First-principles data

According to r2SCAN+rVV10 shifted to the HSE06 gap, C17H15N3O4S in P-1 has a refractive index at long wavelengths of 1.87, an electronic permittivity of 3.50, a refractive index at 589 nm of 1.96, a birefringence at long wavelengths of 0.401, a birefringence at 589 nm of 0.515 and a Abbe number of 10.
According to r2SCAN+rVV10, C$_{13}$H$_{12}$ClNO in P$\bar{1}$ has a hole mass (at 14° from c) of 3.1 m_e, a hole mass (at 12° from the normal to the ac plane) of 3.5 m_e and a hole mass (at 9° from the normal to the bc plane) of 25 m_e.
According to r2SCAN+U, Rb3UO4 in Cmmm has a net moment of 0.0 μB/atom.
According to DFT-HSE06, Na2Ca3PaSe6 in C2/m has a calculated band gap of 2.3 eV.
At the DFT-r2SCAN level, LiCaHg in Cmcm shows an electrons per atom (filled shells, Hg 5d) of 10 and a band centre from the Fermi level (filled shells, Hg 5d) of -7.56 eV.
At the DFT-r2SCAN level, CoCu$_{7}$ in Fm$\bar{3}$m shows a mean interband ε2 from 800 to 2500 nm of 52.
According to r2SCAN+U, Sr$_{4}$Bi$_{4}$Mn$_{2}$Nb$_{4}$O$_{23}$ in C2/m has a mean Bader charge (Sr) of 1.61 e, a mean Bader charge (Bi) of 1.99 e, a mean Bader charge (Mn) of 1.71 e, a mean Bader charge (Nb) of 2.88 e and a mean Bader charge (O) of -1.27 e.
According to DFT-r2SCAN, MgPd6In5 in Cmmm has a width of hyperbolic range of 0.00 eV and a mean interband ε2 from 800 to 2500 nm of 6.2.
At the DFT-r2SCAN level, LaCoSi$_{3}$ in I4mm shows an electrons per atom (filled shells, La 5d) of 2.4, a band centre from the Fermi level (filled shells, La 5d) of -3.50 eV, an electrons per atom (filled shells, La 4f) of 0.2, a band centre from the Fermi level (filled shells, La 4f) of -1.96 eV, an electrons per atom (filled shells, Co 3d) of 8.0 and a band centre from the Fermi level (filled shells, Co 3d) of -1.99 eV.
At the DFT-r2SCAN level, Heusler Pd$_{2}$MnIn shows a magnetisation of 0.80 T and a spin polarisation at Fermi level of -18 %.
According to DFT-r2SCAN, Na$_{3}$Mn$_{2}$PuSe$_{6}$ in C2/m has a volume of 23 Å³/atom.
According to DFT-r2SCAN, Sr$_{2}$IrIn$_{3}$ in P6$_{3}$/mmc has a mean interband ε2 from 800 to 2500 nm of 26.